Simulation summary

LDA run on ZrAuInSn [#47], neutral Zr on the Au site (Zr_Au), 32-atom cell, chemical potentials of the pure elements (remark: doubtful: it includes the strain energy of another functional's geometry) finished: E_form = 0.4 eV
PBEsol run on ordered PbS0.2Se0.6Te0.2 [#107], neutral vacancy on the Pb sublattice (V_Pb) (next to 5 Se and 1 Te), 30-atom cell, chemical potentials of the pure elements finished: E_form = 2.4 eV
r2SCAN+SOC run on MoPt2Ag [P4/mmm], neutral Ag vacancy, 32-atom cell, from the pure elements (remark: doubtful: it includes the strain energy of another functional's geometry) finished: E_form = 1.1 eV
GAM run on CaAg5In [#119], neutral vacancy on the In sublattice (V_In), 28-atom cell, chemical potentials of the pure elements (remark: doubtful: it includes the strain energy of another functional's geometry) finished: E_form = 0.6 eV
PBEsol run on InGeGaTe3 [P3m1], neutral Te vacancy (next to 3 Ga and 3 Ge), 24-atom cell, from the pure elements finished: E_form = 1.7 eV
r2SCAN+SOC run on RuCoCu2Al6 [P3m1], neutral Al-on-Ru antisite, 40-atom cell, from the pure elements finished: E_form = 1.6 eV
HSE06 run on InAl2Sb3 [#6], neutral In on the Al site (In_Al) (site 1 of 4), 48-atom cell, chemical potentials of the pure elements (remark: doubtful: it includes the strain energy of another functional's geometry) finished: E_form = 0.2 eV
MS-PBEl run on Nb2F5 [#229], neutral interstitial Nb (Nb_i), niobium-rich, 42 atoms/cell (remark: doubtful: it includes the strain energy of another functional's geometry) finished: E_form = 2.8 eV